Au2BrF (space group Cmm2) by r²SCAN+rVV10 => static relative permittivity 7.5
Pb2DyNa (space group I4/mmm) by r2SCAN meta-GGA => cell volume per atom 28.5 Å^3/atom
chalcopyrite ZnSiAs2 by a calculation of effective masses (r²SCAN on HSE06's structure, without spin-orbit coupling) => avg. mh* 0.35 mₑ, electron DOS mass 0.56 mₑ, electron effective mass in the lightest direction 0.30 mₑ, electron effective mass in the heaviest direction 0.66 mₑ, energy separation to the next conduction band at the CBM 0.16 eV, valence-band DOS effective mass 0.39 mₑ
defect pyrochlore W2CsO6 by r2SCAN meta-GGA => mass density 7.18 g/cc, energy above the convex hull of competing phases 28 meV/atom, cohesive energy (E_coh) 6.09 eV per atom, electronic density of states at the Fermi level N(EF) 0.49 per eV per atom
Al2CaP2 (space group R-3m) by r2SCAN meta-GGA => calculated Kane parameter Ep for the transition across the lowest direct bandgap 0.40 eV
Au3NaSe2 (space group P-3m1) by r2SCAN meta-GGA => net magnetic moment μ 0.00 μB/atom
Au4SrNa (space group P6/mmm) by DFT (PBEsol) => net magnetic moment μ 0.00 μB/atom
CaPdIn4 (space group Cmcm), no spin by r²SCAN+rVV10 => formation energy from the elements -0.53 eV per atom
PbSmO4B (space group Amm2) by DFT (PBEsol) (remark: 4f levels left out) => calculated band gap 2.28 eV
SrLiN (space group P4_2/mmc), temperature: 300, bands: hse06, carriers: holes, doping: 19 by phonons at Γ and the response to a field (r²SCAN+rVV10) => zero-frequency dielectric constant ε(0) given to AMSET 12.3, effective polar optical phonon energy ħω_po 53 meV
ZrTe2 (space group P6_3mc) by r²SCAN with spin-orbit coupling => r2SCAN mean spin splitting at EF 3 meV
Sr3Ra (space group Pm-3m) by r2SCAN meta-GGA => mass density 3.33 g/cc, electronic density of states at the Fermi level N(EF) 1.03 per eV per atom